DFT results

- Ta$_7$Cu$_3$O$_{19}$ [P6$_3$/m]: DFT-r2SCAN magnetic moment 0.00 μB per atom
- LiTa2S4 [P-3m1]: r²SCAN+rVV10 magnetic moment 0.00 μB per atom
- Li$_{15}$N$_3$Te$_7$ [Cm]: DFT-HSE06 magnetic moment 0.00 μB per atom
- NaZr2Te3 [R3m]: DFT-r2SCAN (remark: the magnetic order is undecided) magnetic moment 0.05 μB per atom
- Mo$_3$Cs$_2$Te$_3$ [P-6m2]: DFT-PBEsol magnetic moment 0.00 μB per atom
- RbNaTe [P4/nmm]: r²SCAN+rVV10 magnetic moment 0.00 μB per atom
- SnGeS2 [Pmc21]: DFT-HSE06 magnetic moment 0.00 μB per atom
- ZrSnB$_2$O$_6$ [R-3]: DFT-r2SCAN magnetic moment 0.00 μB per atom